We ran r²SCAN on r²SCAN+rVV10 geometries on an unsupported (010) nanosheet comprising 6 cationic layers of orthorhombic Pca21-HfO$_2$ (polar along c, 1 × (2 N in place of 3 O) on each face of the 26 Å² cell) (remark: not checked against measurements; the bare film is only metastable) and found that its energy to replace 3 O of the bare film with 2 N, using NH$_3$ and producing H$_2$O (negative if favored) is 5.060 eV.

We ran PBEsol on r²SCAN+rVV10 geometries on a free-standing (111) slab of nonpolar orthorhombic (Pbcn) Hf$_{0.5}$Zr$_{0.5}$O$_2$ with 5 cation layers (indexed with a = 4.9 Å, b = 5.7 Å, c = 5.2 Å, Hf and Zr on alternating planes, each surface with 2 × (2 F in place of one O) per 48 Å²) (remark: not checked against measurements; the bare film is only metastable) and found that its ΔE$_{rxn}$ per O exchanged for 2 F (clean-slab reference, HF consumed, H$_2$O formed, negative if favored) is -2.291 eV.

When an unsupported (100) nanosheet comprising 6 cationic layers of orthorhombic Pca21-ZrO$_2$ (polar axis along c, 2 HF adsorbed on each surface per 26 Å² cell) is calculated with PBEsol on r²SCAN+rVV10 geometries (remark: not checked against measurements; the bare film is only metastable), the adsorption energy per HF relative to the bare film (negative if favorable) is -1.815 eV.

We ran LDA on r²SCAN+rVV10 geometries on a freestanding (0001)-oriented film of wurtzite ZnO (P63mc, 6 cation layers thick) ((2×2) surface cell of 36 Å², Cl⁻ added to the positive face and H⁺ to the negative face, 1 of each) (remark: not checked against measurements; unsure, as the film's gap is nearly or fully closed in r2SCAN+rVV10; includes the effect of the field from its faces' net charge; the bare film is only metastable) and found that its reaction energy relative to the bare film per pair of charges added to the surfaces, with uptake of HCl (negative if favorable) is -4.168 eV.

We ran LDA on r²SCAN+rVV10 geometries on a free-standing (0001) film of 6 cation layers cut from wurtzite (P63mc) AlN (2×2 cell, with 1 × (OH⁻ added on the positive face and H⁺ added on the negative face) per 33 Å² cell) (remark: not checked against measurements; unsure, as the film's gap is nearly or fully closed in r2SCAN+rVV10; includes the effect of the field from its faces' net charge; the bare film is only metastable; it may have no barrier to the lower form; only metastable) and found that its reaction energy relative to the bare film per pair of charges added to the surfaces, with uptake of H$_2$O (negative if favorable) is -6.320 eV.

We ran PBEsol on r²SCAN+rVV10 geometries on an isolated Al$_2$O$_3$(001) slab of 6 cation layers built from the θ phase (C2/m) (p(2×1), on each face 1 O each exchanged for 2 Cl per 34 Å² cell, hkl on a = 11.8, b = 2.9, c = 5.6 Å) (remark: not checked against measurements) and found that its ΔE$_{rxn}$ per O exchanged for 2 Cl (clean-slab reference, HCl consumed, H$_2$O formed, negative if favored) is -1.837 eV.